First-principles data

When a vacuum-separated Hf0.5Zr0.5O2 (001) slab containing 6 cation planes and constructed from the non-centrosymmetric orthorhombic structure (space group Pca2_1) (polar axis c, Hf and Zr in alternate planes, 1×2 cell, with 2 × (OH⁻ added on the positive face and H⁺ added on the negative face), doped with 1 La for Hf and 1 interstitial H per 53 Å² cell, dopants in the outermost cation layer at the polarization's positive face) is calculated with r²SCAN+rVV10 (remark: not checked against measurements), the effective coordination number averaged over La sites is 6.0, the avg. bond length (La) is 2.477 Å, the average Bader effective charge of La is 2.20 e, the minimum La–H distance is 4.70 Å and the average bond vector change in regions remote from the dopants is 0.01 Å. When a free-standing (101) film of 6 cation layers cut from tetragonal (P42/nmc) ZrO2 (indexed on a 3.6 × 3.6 × 5.2 Å cell, bare, doped with 2 La for Zr and 1 O vacancy per 45 Å² cell, dopants in the outermost cation layer) is calculated with r²SCAN+rVV10 (remark: not checked against measurements), the effective coordination number averaged over La sites is 6.45, the avg. bond length (La) is 2.428 Å, the average Bader effective charge of La is 2.15 e, the closest La···La contact distance is 3.58 Å, the nearest oxygen vacancy–lanthanum distance is 4.12 Å and the average bond vector change in regions remote from the dopants is 0.03 Å. When a free-standing (100) film of 6 cation layers cut from polar orthorhombic (Pca21) HfO2 (polar axis c, 1×2 cell, bare, doped with 2 La for Hf and 1 O vacancy per 51 Å² cell, dopants in the second cation layer) is calculated with r²SCAN+rVV10 (remark: not checked against measurements; includes a move of the O vacancy to the surface), the effective coordination number averaged over La sites is 7.1, the avg. bond length (La) is 2.430 Å, the average Bader effective charge of La is 2.15 e, the closest La···La contact distance is 4.81 Å, the nearest oxygen vacancy–lanthanum distance is 3.76 Å and the average bond vector change in regions remote from the dopants is 0.07 Å.